| crystal | symmetry | system | method | remark | result |
|---|---|---|---|---|---|
| gaseous TaBr5 | - | name: tantalum pentabromide | G0W0@ωB97X-D3(BJ)//ωB97X-D3(BJ) | not checked against measurements | binding energy of occupied level 1 (counted from the highest, with levels of like energy grouped) 10.2 eV; binding energy of occupied level 2 (counted from the highest, with levels of like energy grouped) 10.6 eV; binding energy of occupied level 3 (counted from the highest, with levels of like energy grouped) 11.2 eV; binding energy of occupied level 4 (counted from the highest, with levels of like energy grouped) 12.2 eV; binding energy of occupied level 5 (counted from the highest, with levels of like energy grouped) 12.8 eV; binding energy of occupied level 6 (counted from the highest, with levels of like energy grouped) 13.1 eV |
| amorphous In-Ga-Zn oxide (In:Ga:Zn = 2:1:1) | - | O atom (bonded to 1 In, 1 Ga and 1 Zn; 3.76 Å from the defect) at an O vacancy holding one H (charge -1; as H on metal; the missing O was bonded to 3 In and 1 Zn; nearest metals In at 1.8 Å, In at 2.1 Å, Zn at 2.2 Å, In at 2.3 Å and Ga at 3.2 Å) | r2SCAN meta-GGA | not checked against measurements; a learned potential made the glass; it may ionize in a larger cell; metals trap two of the electrons, and in HSE06 such forms are almost never as stable as charge +1; without the cell's charged background, about 0.2 eV higher per unit of positive charge; with the core hole its sign may differ | initial-state O 1s binding-energy shift (relative to its element's mean in the defect-free film) -0.40 eV; initial-state O 1s binding-energy shift (relative to the same atom without the defect) -0.06 eV |
| RhSi | Pnma | Cr migration by the interstitial mechanism, axes b < a < c | r2SCAN meta-GGA | not checked against measurements | migration barrier (along [010]) 0.76 eV; migration barrier (within the (100) plane) 0.93 eV; migration barrier (in all three dimensions) 1.47 eV; solution energy at the highest saddle (against bulk Cr) 4.02 eV |
| Si on Al's site near the interface of amorphous Al2O3 on amorphous InGaZnO4 | - | 0.9 Å into the amorphous Al2O3 from interface 1 | r2SCAN meta-GGA | one site in one model; shallow levels aren't counted | stable charge across the gap of amorphous InGaZnO4 1 e |
| zinc-blende GaAs | F-43m | interstitial Ta, charge +2, spin 3/2, about Td symmetry, nucleus: Ta with 4 Ga at 2.67 to 2.68 Å and 6 As at 2.84 Å, part of the defect and with the most spin | PBEsol on HSE06 geometries | transition-metal guests' couplings missed their lab check; much of the isotropic part may be the PAW potential's error; the PAW potential made test molecules' isotropic parts too large; the orbital term is left out, and may be large; the isotropic part lacks core polarization | isotropic ¹⁸¹Ta hyperfine coupling a -89.2 MHz |
| HfZrO4 | Pc | Co on Hf's site, polar orthorhombic phase, Hf and Zr in alternate (001) planes, charge -1, spin 2, about C1 symmetry, nucleus: Hf with 7 O at 2.02 to 2.31 Å, 3.7 Å from the atom with the most spin | r²SCAN on HSE06 geometries | - | net spin on the atom (in its Voronoi cell) 0.005 electrons |
| cubic BN (F-43m) with Cd on 3.12% of the B sites (2.7×10²¹ cm⁻³) | - | periodic array of neutral dopants, at the undoped r2SCAN lattice, no spin-orbit coupling | TASK on r²SCAN geometries | not checked against measurements; the valence band edge is ill-defined | shift on doping of the lowest level into which the valence band edge splits (majority spin) -0.555 eV; spectral weight of the lowest level into which the valence band edge splits (majority spin) 53 %; shift on doping of the second-lowest level into which the valence band edge splits (majority spin) 0.571 eV; spectral weight of the second-lowest level into which the valence band edge splits (majority spin) 40 % |
| V_O with added S near the a-HfO2/a-In2O3 interface | - | 6.5 Å into the amorphous In2O3 from interface 1 | HSE06 hybrid DFT | one site in one model | net spin moment (charge state +3) 1 μB; length of the S atom's shortest bond, to O (charge state +3) 1.595 Å; intrinsic atomic orbital (IAO) charge of the S atom (charge state +3) 0.52 e; largest Hirshfeld spin of one atom, on S (charge state +3) 0.54 μB |
| Al(CH3)Cl* → Al(CH3)* + Cl* on the Al-terminated Ni2Al3(10-11) surface | - | - | r²SCAN+rVV10//rev-vdW-DF2 | this method puts whole depositions too far uphill | reaction energy (each species adsorbed separately) -0.56 eV |
| a shorted capacitor of wurtzite AlN (0001) between Ru(0001) electrodes | - | 8 cation planes thick, hcp Ru strained to fit the film, abrupt single-domain model, with 1/3 N added for each outermost cation at its top interface | TASK on r²SCAN+rVV10 geometries | not checked against measurements; such voltages were far off in lab checks, mostly with the wrong sign | built-in voltage (top electron barrier minus bottom, at zero displacement field) -0.45 V |
| hydroxylated (001) face of monoclinic-phase ZrO2 bearing 7.5 bridging OH groups per square nanometer | - | surface Zr atom (bonded to 6 O, and to N of the adsorbate; 1.0 Å below the adsorbate-free surface's top heavy atom) beside the adsorbed product of the step O-H* + O-Hf(NEtMe)3* → (O)2Hf(NEtMe)2* + HNEtMe (earlier: Hf(NEtMe)4 binds at O-H and loses NEtMe as HNEtMe), coverage 0.93 per nm² | PBEsol ΔSCF on r²SCAN+rVV10 geometries | its lab check passed, but had no case like this; its calibration, in a metal, may not carry over; the product may have lower forms; less sure for a transition metal in a compound | core-level Zr 3d5/2 binding energy (from the vacuum level of the adsorbate-free surface, calibrated to one measured line) 186.16 eV |
| N vacancy decorated with 2 H atoms in the interfacial region of Si3N4 on the polar faces of Al0.25Ga0.75N | - | 1.2 Å into the amorphous Si3N4 from interface 1, the metal face, (0001), of Al0.25Ga0.75N against Si3N4 | HSE06 hybrid DFT | one site in one model | net spin moment (charge state -1) 0.00 μB |